Relaxed structures from a DFT study of SiH3OCH3 adsorbed on Si-terminated ZrSi2(021) (axes c < a < b)

They can include metastable forms and reference structures, such as a clean host or a free molecule. Learned potentials proposed many of the starting structures, and made any amorphous part.

A slab (CH6OSi37Zr18), relaxed in rev-vdW-DF2 with the first 30 atoms held:
63
Lattice="9.9472 0 0 -3.7619 9.2084 0 0 0 25" pbc="T T F"
Si 2.498 0.55 6
Si 4.559 3.619 6
Si 6.621 6.689 6
Si 7.399 1.712 6.352
Si -0.487 4.781 6.352
Si 1.575 7.851 6.352
Zr 9.669 0.187 7.045
Zr 1.783 3.256 7.045
Zr 3.845 6.326 7.045
Zr 4.782 1.242 7.301
Zr 6.844 4.311 7.301
Zr -1.041 7.381 7.301
Si -0.833 2.787 7.994
Si 1.229 5.856 7.994
Si 3.291 8.926 7.994
Si 2.007 0.879 8.345
Si 4.068 3.949 8.345
Si 6.13 7.018 8.345
Si 5.917 2.707 9.291
Si -1.969 5.777 9.291
Si 0.093 8.846 9.291
Si 8.756 0.8 9.642
Si 0.871 3.869 9.642
Si 2.932 6.939 9.642
Zr 3.141 2.345 10.335
Zr 5.202 5.414 10.335
Zr -2.683 8.484 10.335
Zr 6.14 0.33 10.591
Zr 8.202 3.4 10.591
Zr 0.316 6.469 10.591
Si 0.514 1.884 11.286
Si 2.572 4.951 11.287
Si 4.637 8.023 11.268
Si 5.407 3.047 11.657
Si -2.483 6.124 11.659
Si -0.415 9.189 11.66
Si 7.245 1.828 12.602
Si -0.648 4.891 12.594
Si 1.41 7.946 12.603
Si 2.254 2.939 13.023
Si 4.313 6.027 12.995
Si -3.586 9.073 13.001
Zr 4.572 1.384 13.645
Zr 6.608 4.451 13.636
Zr -1.259 7.547 13.644
Zr -0.378 2.514 13.916
Zr 1.653 5.532 13.934
Zr 3.729 8.632 13.864
Si 1.866 0.943 14.434
Si 3.961 4.059 14.416
Si 5.926 7.152 14.538
Si 7.022 1.946 14.946
Si -1.016 5.134 14.916
Si 1.219 8.11 14.946
H -0.019 2.519 15.921
H 1.753 5.113 15.938
Si 0.808 3.845 16.278
O 2.037 2.899 16.911
H 0.007 4.427 17.404
H 3.459 4.372 17.385
C 3.023 3.44 17.788
H 3.825 2.696 17.893
H 2.589 3.648 18.78

A slab (CH6OSi37Zr18), relaxed in rev-vdW-DF2 with the first 30 atoms held:
63
Lattice="9.9472 0 0 -3.7619 9.2084 0 0 0 25" pbc="T T F"
Si 2.498 0.55 6
Si 4.559 3.619 6
Si 6.621 6.689 6
Si 7.399 1.712 6.352
Si -0.487 4.781 6.352
Si 1.575 7.851 6.352
Zr 9.669 0.187 7.045
Zr 1.783 3.256 7.045
Zr 3.845 6.326 7.045
Zr 4.782 1.242 7.301
Zr 6.844 4.311 7.301
Zr -1.041 7.381 7.301
Si -0.833 2.787 7.994
Si 1.229 5.856 7.994
Si 3.291 8.926 7.994
Si 2.007 0.879 8.345
Si 4.068 3.949 8.345
Si 6.13 7.018 8.345
Si 5.917 2.707 9.291
Si -1.969 5.777 9.291
Si 0.093 8.846 9.291
Si 8.756 0.8 9.642
Si 0.871 3.869 9.642
Si 2.932 6.939 9.642
Zr 3.141 2.345 10.335
Zr 5.202 5.414 10.335
Zr -2.683 8.484 10.335
Zr 6.14 0.33 10.591
Zr 8.202 3.4 10.591
Zr 0.316 6.469 10.591
Si 0.518 1.88 11.258
Si 2.578 4.945 11.269
Si 4.637 8.024 11.254
Si 3.33 0.023 11.698
Si 5.38 3.05 11.715
Si 7.431 6.119 11.681
Si 7.229 1.829 12.571
Si -0.697 4.911 12.6
Si 1.385 7.994 12.592
Si -3.584 9.083 12.947
Si 2.289 2.908 13.021
Si 4.335 6.047 12.968
Zr -1.279 7.536 13.65
Zr 4.588 1.384 13.836
Zr -0.368 2.51 13.827
Zr 6.596 4.432 13.809
Zr 1.643 5.578 13.82
Zr 3.725 8.626 13.859
Si 1.747 0.938 14.509
Si 3.816 4.214 14.463
Si 5.956 7.209 14.533
Si 7.189 1.905 14.928
Si -0.839 5.039 14.949
Si 1.209 8.04 14.93
H 6.448 4.59 15.82
O 4.363 1.98 16.1
Si 5.427 3.393 16.295
H 3.218 0.56 17.071
H 6.484 2.685 17.141
C 4.089 1.197 17.276
H 4.679 4.221 17.301
H 4.96 0.57 17.528
H 3.859 1.873 18.115

A slab (CH6OSi37Zr18), relaxed in rev-vdW-DF2 with the first 30 atoms held:
63
Lattice="9.9472 0 0 -3.7619 9.2084 0 0 0 25" pbc="T T F"
Si 2.498 0.55 6
Si 4.559 3.619 6
Si 6.621 6.689 6
Si 7.399 1.712 6.352
Si -0.487 4.781 6.352
Si 1.575 7.851 6.352
Zr 9.669 0.187 7.045
Zr 1.783 3.256 7.045
Zr 3.845 6.326 7.045
Zr 4.782 1.242 7.301
Zr 6.844 4.311 7.301
Zr -1.041 7.381 7.301
Si -0.833 2.787 7.994
Si 1.229 5.856 7.994
Si 3.291 8.926 7.994
Si 2.007 0.879 8.345
Si 4.068 3.949 8.345
Si 6.13 7.018 8.345
Si 5.917 2.707 9.291
Si -1.969 5.777 9.291
Si 0.093 8.846 9.291
Si 8.756 0.8 9.642
Si 0.871 3.869 9.642
Si 2.932 6.939 9.642
Zr 3.141 2.345 10.335
Zr 5.202 5.414 10.335
Zr -2.683 8.484 10.335
Zr 6.14 0.33 10.591
Zr 8.202 3.4 10.591
Zr 0.316 6.469 10.591
Si 0.511 1.888 11.297
Si 2.576 4.953 11.274
Si 4.635 8.021 11.282
Si -0.418 9.188 11.645
Si 5.413 3.048 11.661
Si -2.48 6.119 11.65
Si 7.271 1.815 12.599
Si -0.654 4.876 12.595
Si 1.413 7.969 12.601
Si 2.238 2.947 13.012
Si 4.306 6.009 13.007
Si -3.584 9.091 13.005
Zr 4.539 1.379 13.616
Zr 6.628 4.48 13.643
Zr -1.275 7.534 13.606
Zr 1.659 5.573 13.86
Zr 3.72 8.646 13.931
Zr -0.391 2.483 14.05
Si 1.889 0.963 14.438
Si 3.857 4.085 14.539
Si 5.973 7.117 14.459
Si 6.844 2.052 14.911
Si -0.872 5.091 14.922
Si 1.159 8.089 14.941
H 3.774 8.563 15.944
O -0.537 2.089 16.286
Si 8.399 0.639 16.47
H 0.971 3.295 17.02
H 5.743 8.989 17.014
H 1.199 1.538 17.319
C 0.464 2.358 17.287
H 7.464 1.005 17.584
H -0.027 2.466 18.267

A slab (CH6OSi37Zr18), relaxed in rev-vdW-DF2 with the first 30 atoms held:
63
Lattice="9.9472 0 0 -3.7619 9.2084 0 0 0 25" pbc="T T F"
Si 2.498 0.55 6
Si 4.559 3.619 6
Si 6.621 6.689 6
Si 7.399 1.712 6.352
Si -0.487 4.781 6.352
Si 1.575 7.851 6.352
Zr 9.669 0.187 7.045
Zr 1.783 3.256 7.045
Zr 3.845 6.326 7.045
Zr 4.782 1.242 7.301
Zr 6.844 4.311 7.301
Zr -1.041 7.381 7.301
Si -0.833 2.787 7.994
Si 1.229 5.856 7.994
Si 3.291 8.926 7.994
Si 2.007 0.879 8.345
Si 4.068 3.949 8.345
Si 6.13 7.018 8.345
Si 5.917 2.707 9.291
Si -1.969 5.777 9.291
Si 0.093 8.846 9.291
Si 8.756 0.8 9.642
Si 0.871 3.869 9.642
Si 2.932 6.939 9.642
Zr 3.141 2.345 10.335
Zr 5.202 5.414 10.335
Zr -2.683 8.484 10.335
Zr 6.14 0.33 10.591
Zr 8.202 3.4 10.591
Zr 0.316 6.469 10.591
Si 0.515 1.884 11.274
Si 2.574 4.952 11.282
Si 4.635 8.027 11.297
Si -2.48 6.119 11.645
Si 5.405 3.049 11.65
Si -0.411 9.187 11.661
Si 7.232 1.807 12.595
Si -0.649 4.9 12.601
Si 1.447 7.954 12.599
Si 2.245 2.94 13.007
Si 4.302 6.022 13.005
Si -3.585 9.086 13.012
Zr 4.566 1.411 13.642
Zr 6.61 4.465 13.606
Zr -1.285 7.518 13.616
Zr -0.402 2.503 13.86
Zr 1.659 5.577 13.931
Zr 3.732 8.623 14.049
Si 6.011 7.102 14.438
Si 1.796 1.016 14.539
Si 3.911 4.048 14.459
Si 7.013 2.022 14.922
Si -0.902 5.02 14.941
Si 1.021 8.191 14.911
H 1.717 5.496 15.944
O 3.586 8.237 16.286
Si 2.58 6.783 16.468
H 8.836 0.252 17.03
H 3.689 5.925 17.008
H 5.339 7.704 17.301
C 4.586 8.51 17.286
H 1.647 7.145 17.583
H 4.1 8.594 18.27

A slab (CH6OSi37Zr18), relaxed in rev-vdW-DF2 with the first 30 atoms held:
63
Lattice="9.9472 0 0 -3.7619 9.2084 0 0 0 25" pbc="T T F"
Si 2.498 0.55 6
Si 4.559 3.619 6
Si 6.621 6.689 6
Si 7.399 1.712 6.352
Si -0.487 4.781 6.352
Si 1.575 7.851 6.352
Zr 9.669 0.187 7.045
Zr 1.783 3.256 7.045
Zr 3.845 6.326 7.045
Zr 4.782 1.242 7.301
Zr 6.844 4.311 7.301
Zr -1.041 7.381 7.301
Si -0.833 2.787 7.994
Si 1.229 5.856 7.994
Si 3.291 8.926 7.994
Si 2.007 0.879 8.345
Si 4.068 3.949 8.345
Si 6.13 7.018 8.345
Si 5.917 2.707 9.291
Si -1.969 5.777 9.291
Si 0.093 8.846 9.291
Si 8.756 0.8 9.642
Si 0.871 3.869 9.642
Si 2.932 6.939 9.642
Zr 3.141 2.345 10.335
Zr 5.202 5.414 10.335
Zr -2.683 8.484 10.335
Zr 6.14 0.33 10.591
Zr 8.202 3.4 10.591
Zr 0.316 6.469 10.591
Si 0.513 1.895 11.248
Si 2.562 4.946 11.247
Si 4.643 8.018 11.272
Si 5.378 3.08 11.679
Si -2.455 6.106 11.666
Si -0.456 9.203 11.679
Si 7.196 1.862 12.585
Si -0.654 4.894 12.628
Si 1.357 7.981 12.586
Si 2.25 2.945 12.96
Si 4.26 5.952 12.993
Si -3.534 9.141 13.009
Zr 4.537 1.407 13.661
Zr 6.638 4.485 13.732
Zr -1.277 7.507 13.736
Zr 3.676 8.665 13.745
Zr -0.396 2.461 13.813
Zr 1.694 5.574 13.818
Si 5.883 7.161 14.296
Si 1.846 1.067 14.542
Si 3.836 4.032 14.547
Si 7.018 1.941 14.928
Si 1.223 8.117 14.93
Si -0.654 4.894 15.009
H 6.471 4.811 15.746
H -1.699 7.516 15.759
Si -2.451 6.071 16.012
O 5.911 7.048 16.129
H 4.76 8.62 16.843
H -3.416 8.935 16.834
C 5.751 8.18 17.023
H -2.194 5.908 17.477
H 5.816 7.798 18.05
